DFT-PBE gives ZrSc7N8 (Fm-3m) a formation energy of -1.93 eV/atom. DFT-PBEsol predicts that a (0001)-oriented surface of lutetium(III) oxide (P-3m1, trigonal) (11.3 Å film) has an electron affinity of 2.73 eV. As measured, Lu2O3 (Ia-3) has an electron affinity of 2 eV. DFT-r2SCAN gives a (100)-oriented surface of D0a NbNi3 (4.2 Å film) a surface energy of 2.36 J/m2. PW91 gives a (11-20)-oriented surface of WC-type zirconium monosulfide (6.9 Å film) (remark: doubtful: it includes the strain energy of another functional's geometry) a surface energy of 1.75 J/m2. DFT-PBE gives a (11-20)-oriented surface of 2H-copper indium oxide (P63/mmc, hexagonal) (4.9 Å film) an ionization energy of 4.36 eV. PET-OMat-S (machine-learned potential) predicts that a neutral scandium vacancy (V_Sc) in rock-salt scandium mononitride (Fm-3m, cubic) (32-atom cell, N-rich) has a formation energy of 4.99 eV. DFT-r2SCAN gives a (010)-oriented surface of Pd2SiGe (Pmc21, orthorhombic) (6.2 Å film) a density of states within about 0.2 eV of the Fermi level of 0.454 states/eV per atom. DFT-HSE06 predicts that a (010)-oriented surface of Al3PAsSb (Imm2, orthorhombic) (6.2 Å film) has an ionization energy of 5.35 eV. DFT-PBE gives Mg2CdZnO4 (R3m) (remark: without LO-TO splitting) a highest zone-center phonon frequency of 572 cm-1. DFT-PBEsol predicts that Fe substituting for Os in orthorhombic OsB2 (Pmmn) (1 in 8) has a substitution energy of -0.28 eV. DFT-PBEsol predicts that a nitrogen atom occupying a carbon lattice site (N_C) (site 1 of 2) in Ta6AlSiC4 (P-6m2, hexagonal) (1 in 16) has a substitution energy of -0.66 eV. DFT (LDA) predicts that a (110)-oriented surface of B2 PdCu (Pm-3m, cubic) (10.7 Å film) has a work function of 5.35 eV. PBE0@PBE predicts that a (100)-oriented surface of CaCdF4 (Pmmn, orthorhombic) (7.8 Å film) has an ionization energy of 9.20 eV. HSE06@PBE gives Bi2Sb2Se3Te3 (Cm, monoclinic) a computed band gap of 0.25 eV. PBE0@PBE predicts that a slab cut parallel to the (001) plane of tin(II) selenide (about 12 Å thick, with S for the outermost Se) has a computed band gap of 1.80 eV. DFT-PBE predicts that Pb2SnTiO6 (I4/m, tetragonal) has a lattice constant a of 5.691 Å, a lattice constant c of 8.164 Å, a density of 8.503 g/cm³, a mean distance to the nearest neighbour of 2.131 Å and a shortest distance between two atoms of 1.984 Å.